Simulation summary

| Formula | Symmetry | Case | Method | Remark | Substitutional energy [eV] |
|---|---|---|---|---|---|
| NiAs-type TiS | - | carbon-on-sulfur substitution, 1 of 18 replaced | r2SCAN+SOC | - | 2.48 |
| Ga3Al5N7As | Cm | Sn substituting for Ga (site 1 of 3), 1 in 6 | r2SCAN+SOC | doubtful: it includes the strain energy of another functional's geometry | 2.60 |
| NaCdSb | #129 | copper-on-cadmium substitution, 1 of 8 replaced | r2SCAN+SOC | - | 0.60 |
| CoCu<sub>2</sub>Al<sub>4</sub> | #12 | silver-on-copper substitution, 1 of 10 replaced | MACE-MPA-0 (machine-learned potential) | - | 0.42 |